C28H22N4 (P-1) by r2SCAN+rVV10 => effective electron mass at 7° to the [1−11] direction 0.87 m_e, effective electron mass at 19° to the [110] direction 2.8 m_e, effective electron mass at 21° to the [10−1] direction 3.5 m_e
Cs2 Te2 Zn1 (Ibam) by hybrid DFT (HSE06) => calculated Eg 3.0 eV
Bi4 Ca1 In2 Sr2 (C2/m) by r2SCAN+rVV10 => mean Sr Bader volume 22.0 Å³, mean Ca Bader volume 15.3 Å³, mean In Bader volume 27.4 Å³, mean Bi Bader volume 45.4 Å³
H1 O10 P3 Pr1 Rb1 (P-1) by DFT (r2SCAN) => mh* (6° from a) 4.7 m_e, mh* (13° from c*) 9.3 m_e, hole effective mass at 6° from the normal to the ac plane 26 m_e
C13H5F5O2 (P2_1) by r2SCAN+rVV10 shifted to the HSE06 gap => long-wavelength refractive index 1.94, high-frequency dielectric constant 3.77, RI at 589 nm 2.19, zero-frequency electronic birefringence Δn(0) 0.053, birefringence at 589 nm 0.291, νd 2.9
KLiPbF4 (P21/m) by r2SCAN + SOC => energy separation of the spin-split valence bands 0.00 meV, valence-band linear Rashba/Dresselhaus spin-splitting coefficient 0.00 eV Å, conduction-band spin splitting Δc 0.00 meV, SOC-induced spin-splitting parameter α (conduction band) 0.00 eV Å
Au3 Sb2 (R-3m) by DFT (r2SCAN) => elastic constant C11 133 GPa, elastic constant C12 70.6 GPa, elastic constant C13 91.2 GPa, elastic constant C33 107 GPa, elastic constant C44 50.2 GPa, elastic constant C14 -32.2 GPa
Te4 Ti1 Zr1 (P2/m) by r2SCAN+rVV10 => absorption cross section per particle volume (C_abs/V) for a small sphere immersed in water, 400 to 700 nm 16 μm²/μm³, absorption cross section per particle volume (C_abs/V) for a small sphere immersed in water, 700 to 1350 nm 5.8 μm²/μm³
Al2 Br6 I2 Mn1 (C2/m) by r2SCAN+U+rVV10 => Al NQCC (absolute value) 4.41 MHz, maximum aluminum nuclear quadrupole resonance (NQR) frequency 1.27 MHz, EFG Vzz (I) 51.0 ×10²¹ V/m², EFG asymmetry parameter η at the I site 0.06, I NQCC (absolute value) 848 MHz, maximum iodine nuclear quadrupole resonance (NQR) frequency 254 MHz
Ga1 Ge1 Zr2 (P2_1/m) by DFT (r2SCAN) => elastic constant C11 272 GPa, elastic constant C12 57.1 GPa, elastic constant C13 75.9 GPa, elastic constant C22 235 GPa, elastic constant C23 93.9 GPa, elastic constant C33 203 GPa
Cl4 Cr1 Li2 (C2/c) by r2SCAN+U => average Li Bader charge 0.91 e, average Cr Bader charge 1.39 e, average Cl Bader charge -0.80 e
Nb1 O2 (I4_1/amd) by DFT (r2SCAN) => E_form -2.7 eV atom⁻¹ [lab value: Nb1 O2 (I41/a): formation enthalpy = -194 kcal/mol (298 K)]